Compound & Symmetry & Method & Elastic Debye temperature θ$_D$ [K] \\
\hline
gallium aluminum arsenide (Ga$_2$AlAs$_3$) & Cmc2$_1$, #36 & PET-OMAD-S (machine-learned potential) & 322.1 \\
PbCdHgZn$_3$Se$_6$ & Cm, #8 & PET-MAD-S 1.6 (machine-learned potential) & 187.8 \\
ordered SnPbS$_{0.5}$SeTe$_{0.5}$ & Pmmm, #47 & PET-OMat-S (machine-learned potential) & 192.0 \\
WMoS2O2 & Cmmm & PET-MAD-S 1.6 (machine-learned potential) & 496.2 \\
SnSi$_7$Ge$_3$C$_5$ & Cm, #8 & MACE-MPA-0 (machine-learned potential) & 429.5 \\
ordered Ba$_{0.5}$Sr$_{0.25}$Ca$_{0.25}$TiO$_3$ & I4/mmm, #139 & rigid-ion Morse (force field) & 592.2 \\
NbPt2Al3 & Pmc21 & DFT-PBE & 260.8 \\
intermetallic Pt$_2$AuAg & C2/m, #12 & DFT-PBEsol & 243.3 \\